ZnGa6SiN8 (space group P-42m); PET-MAD-S 1.6 (machine-learned potential); lowest ω_opt(Γ) (< 0 if imaginary) 148.1 cm⁻¹; average lattice thermal conductivity at 300 K 61.83 W/(m K); κL (⊥ c, 300 K) 62.65 W/(m K); c-axis phonon thermal conductivity κph at T = 300 K 60.20 W/(m K); mean phonon thermal conductivity κph at 300 K, excluding phonon-isotope scattering 65.99 W/(m K)
Zr2Co (space group I4/mmm); GGA-PBEsol; lowest ω_opt(Γ) (< 0 if imaginary) 139.5 cm⁻¹
Zn3Ca2Si (space group R-3m); r²SCAN; lowest ω_opt(Γ) (< 0 if imaginary) 100.9 cm⁻¹
SbBr3 (space group P-1), at 4 GPa; rVV10; lowest ω_opt(Γ) (< 0 if imaginary) 35.27 cm⁻¹
Sr2Sb2O5 (space group C2/m); N12; lowest ω_opt(Γ) (< 0 if imaginary) 49.31 cm⁻¹; mean clamped-ion dielectric constant 4.506; directionally averaged long-wavelength refractive index 2.123
YKSSe (space group R3m); HSE; lowest ω_opt(Γ) (< 0 if imaginary) 99.89 cm⁻¹
Cu2TeS (space group Cmc21); r²SCAN; lowest ω_opt(Γ) (< 0 if imaginary) 37.90 cm⁻¹
ruthenium (space group R-3m); GFN1-xTB (tight binding); lowest ω_opt(Γ) (< 0 if imaginary) 105.2 cm⁻¹
Si3C (space group P-3m1), +3% uniaxial strain along [11-20]; GFN1-xTB (tight binding); lowest ω_opt(Γ) (< 0 if imaginary) 55.92 cm⁻¹
hexagonal MnCoGe (space group P63/mmc), -1.5% uniaxial strain along [11-20]; r²SCAN; lowest ω_opt(Γ) (< 0 if imaginary) -74.63 cm⁻¹
Zn3Ca2Sr (space group P4/mmm); GGA-PBEsol; lowest ω_opt(Γ) (< 0 if imaginary) 72.67 cm⁻¹; phonon-limited basal-plane resistivity at 300 K 21.21 μΩ-cm; phonon-limited electrical resistivity ρc at 300 K 29.44 μΩ-cm; e-ph coupling constant 0.433; electron mean free path at 300 K 5.978 nm
ordered Mg0.75Zn0.25Se0.25Te0.75 (space group Cm), under biaxial strain of +1.5% in the (100) plane, other dimensions fixed; HSE; lowest ω_opt(Γ) (< 0 if imaginary) 45.08 cm⁻¹